First-principles data

* Fe-Sn compound Fe4Sn3 (I4/mmm): r2SCAN meta-GGA net magnetic moment 1.5 μB/atom
* Gd3Sc3TeO12 (R3): DFT (PBEsol) net magnetic moment 1.1 μB/atom
* strontium lanthanum nickel nitride (SrLaNi2N2) (P-4m2): r2SCAN meta-GGA net magnetic moment 0.2 μB/atom
* chromium hafnium arsenide (CrHfAs2) (P-3m1): DFT (PBEsol) net magnetic moment 0.0 μB/atom